Computed values

| Compound | Symmetry | System | Functional | Remark | Result |
|---|---|---|---|---|---|
| C | Fd-3m | Hg on C's site, charge 0, spin 1, about C2v symmetry, nucleus: C with 3 C at 1.47 to 1.51 Å and 1 Hg at 1.91 Å, 3.14 Å from the atom with the most spin, mean of 2 alike | r2SCAN on HSE06 geometries | in a test radical the isotropic part was over 25% off the all-electron value | isotropic ¹³C hyperfine coupling constant 8.61 MHz; dipolar part of the ¹³C hyperfine interaction, (A∥ − A_iso)/2 8.13 MHz |
| 3C-SiC | F-43m | Ni on Si's site, 3C polytype, charge +1, spin 1/2, about C3v symmetry, nucleus: C with 3 Si at 1.89 to 1.91 Å and 1 Ni at 1.93 Å, 1.93 Å from the atom with the most spin, mean of 3 alike | DD-PBE0 on HSE06 geometries | - | isotropic ¹³C hyperfine coupling constant 3.66 MHz; dipolar part of the ¹³C hyperfine interaction, (A∥ − A_iso)/2 -3.89 MHz; Voronoi spin population of the atom 0.020 electrons |